Computed values

Cd2SnPbPAs3 [P1], +3% biaxial strain in the (001) plane / r2SCAN / calculated Eg 0.0 eV